(1 0 0)-oriented CaNiSb2 surface (#129), d_slab = 4.3 Å | LDA (remark: doubtful) | average DOS within approximately ±0.2 eV of the Fermi level 0.686 states/eV per atom
NiAgBi2 (#164) | vdW-DF-cx | average DOS within approximately ±0.2 eV of the Fermi level 0.403 states/eV per atom | ⟨vF⟩ 6.911 10⁵ m/s
RbCuF3, (100) film, about 12 Å thick, with H for the outermost F | r2SCAN | average DOS within approximately ±0.2 eV of the Fermi level 0.150 states/eV per atom | highest spin moment of any atom 0.724 μB
(10-10)-oriented Sc2Zn3Al surface (#194), d_slab = 9.1 Å | r2SCAN | average DOS within approximately ±0.2 eV of the Fermi level 0.882 states/eV per atom
IrInO4 (P2/c), (001) surface, 10.6 Å film | SCAN+rVV10 | average DOS within approximately ±0.2 eV of the Fermi level 0.583 states/eV per atom
(1 1 0)-oriented CrGeO4 surface (#109), d_slab = 8.8 Å | r2SCAN | average DOS within approximately ±0.2 eV of the Fermi level 0.283 states/eV per atom | spin polarization ratio near the Fermi energy 100 % | highest spin moment of any atom 2.136 μB
Ti2Nb2CN3 (P4mm), (110) surface, 10.8 Å film | PBEsol | average DOS within approximately ±0.2 eV of the Fermi level 0.406 states/eV per atom
(10-10)-oriented Mg3RhPt2 surface (#164), d_slab = 3.8 Å | optPBE-vdW (remark: doubtful) | average DOS within approximately ±0.2 eV of the Fermi level 0.791 states/eV per atom
(0001)-oriented TaAlSi surface (#153), d_slab = 11.2 Å | HSE06 | average DOS within approximately ±0.2 eV of the Fermi level 0.278 states/eV per atom
TaVMo, (100)-cut slab, film thickness ~8 Å, plane indexed on the ordered lattice, Nb replacing the outermost V atoms | HSE06 | average DOS within approximately ±0.2 eV of the Fermi level 0.624 states/eV per atom
MgAgZn2 (I-4m2), (100) surface, 4.1 Å film | PBEsol (remark: doubtful) | average DOS within approximately ±0.2 eV of the Fermi level 0.331 states/eV per atom
B19 MoRh (Pmma), (001) surface, 9.6 Å film | r2SCAN | average DOS within approximately ±0.2 eV of the Fermi level 1.014 states/eV per atom